Simulation summary

With HSE06 (partly with r2SCAN force constants) + T-matrix and Boltzmann transport, we obtain for Te on Ge's site in diamond-cubic Ge (Fd-3m) (neutral) (remark: the same calculation in r2SCAN missed its lab check; from a small supercell, whose images affect the defect strongly; the force constants are rough) a lattice contribution to the thermal conductivity at 300 K with 1 × 10¹⁷ defects per cm³ of 66.4 W/mK, a lattice thermal conductivity (LTC) with 1 × 10^18 defects/cm^3 at T = 300 K of 65.6 W/mK, a phonon contribution to the thermal conductivity at 300 K with 1 × 10¹⁹ defects per cm³ of 59.8 W/mK, a lattice thermal conductivity κL (300 K, 1e20 defects/cm³) of 39.6 W/mK and a 300 K lattice thermal conductivity at a defect density of 1E21 cm-3 of 15.6 W/mK.
Calculations on magnesium in an interstitial position (Mgᵢ) in corundum-type gallium oxide (defects of charge +2 at 1×10²⁰ cm⁻³, no scattering by free electrons or holes, mean over crystal directions) with PBEsol (partly with r2SCAN force constants) + T-matrix and Boltzmann transport (remark: the same calculation in r2SCAN missed its lab check on dopants that give free carriers; the defect's scattering is probably a little low) yield a phonon thermal conductivity at 300 K including only the defect's force-constant perturbation and not its mass of 12.4 W/mK.
Calculations on Ga on C's site in 4H-SiC (P63mc) (4H polytype, hexagonal (h) C site, neutral, 1 unpaired electron, 1e20 defects/cm³) with r2SCAN + T-matrix and Boltzmann transport (remark: this method missed its lab check; leaves out scattering by the defect's spin or reorientation; rough, as its electronic state depends on the k-points) yield a κL (⊥ c, 300 K) of 130 W/mK and a lattice contribution to the thermal conductivity in the c direction at 300 K of 129 W/mK.
Calculations on As on N's site in wurtzite InN (P63mc) (neutral, 1e20 defects/cm³, averaged over directions) with HSE06 (partly with r2SCAN force constants) + T-matrix and Boltzmann transport (remark: the same calculation in r2SCAN missed its lab check) yield a κL (300 K, boundary MFP 20 nm) of 10.1 W/mK, a κL (300 K, boundary MFP 100 nm) of 21.9 W/mK and a κL (300 K, boundary MFP 1000 nm) of 40.4 W/mK.
Calculations on indium-site cadmium (Cd_In) in bixbyite indium oxide (Ia3̄) (-1 charge state on the C2 indium site, excluding phonon scattering by free carriers) with r2SCAN + T-matrix and Boltzmann transport (remark: this method missed its lab check on dopants that give free carriers; the defect's scattering is probably a little low) yield a lattice contribution to the thermal conductivity at 300 K with 1 × 10¹⁷ defects per cm³ of 13.4 W/mK, a lattice thermal conductivity (LTC) with 1 × 10^18 defects/cm^3 at T = 300 K of 13.4 W/mK, a phonon contribution to the thermal conductivity at 300 K with 1 × 10¹⁹ defects per cm³ of 13.4 W/mK, a lattice thermal conductivity κL (300 K, 1e20 defects/cm³) of 12.9 W/mK and a 300 K lattice thermal conductivity at a defect density of 1E21 cm-3 of 10.6 W/mK.
With HSE06 (partly with r2SCAN force constants) + T-matrix and Boltzmann transport, we obtain for silicon-site iridium (Ir_Si) in beta-silicon nitride (P6₃/m) (q = +1, w/o free-carrier scattering, directional avg.) (remark: the same calculation in r2SCAN missed its lab check on dopants that give free carriers; the defect's scattering is probably a little low; this method makes the pure crystal's conductivity far too high) a lattice contribution to the thermal conductivity at 300 K with 1 × 10¹⁷ defects per cm³ of 202 W/mK, a lattice thermal conductivity (LTC) with 1 × 10^18 defects/cm^3 at T = 300 K of 188 W/mK, a phonon contribution to the thermal conductivity at 300 K with 1 × 10¹⁹ defects per cm³ of 132 W/mK and a lattice thermal conductivity κL (300 K, 1e20 defects/cm³) of 52.2 W/mK.
Calculations on gallium-site gold (Au_Ga) in wurtzite gallium nitride (q = -2, w/o free-carrier scattering, directional avg.) with PBEsol (partly with r2SCAN force constants) + T-matrix and Boltzmann transport (remark: the same calculation in r2SCAN missed its lab check on dopants that give free carriers; the defect's scattering is probably a little low; from a small supercell, whose images affect the defect strongly; rough, as an atom is too loosely held to be harmonic) yield a lattice contribution to the thermal conductivity at 300 K with 1 × 10¹⁷ defects per cm³ of 222 W/mK, a lattice thermal conductivity (LTC) with 1 × 10^18 defects/cm^3 at T = 300 K of 210 W/mK, a phonon contribution to the thermal conductivity at 300 K with 1 × 10¹⁹ defects per cm³ of 161 W/mK, a lattice thermal conductivity κL (300 K, 1e20 defects/cm³) of 65.9 W/mK and a 300 K lattice thermal conductivity at a defect density of 1E21 cm-3 of 17.5 W/mK.
With HSE06 (partly with r2SCAN force constants) + T-matrix and Boltzmann transport, we obtain for zinc-site platinum (Pt_Zn) in wurtzite zinc oxide (P6₃mc) (charge -1, 1 unpaired electron, off-site Pt, no free-carrier scattering, 1×10²⁰ cm⁻³, direction-averaged) (remark: the same calculation in r2SCAN missed its lab check on dopants that give free carriers; the defect's scattering is probably a little low; leaves out scattering by the defect's spin or reorientation) a lattice thermal conductivity at 300 K with defect scattering from force-constant changes only of 30.2 W/mK.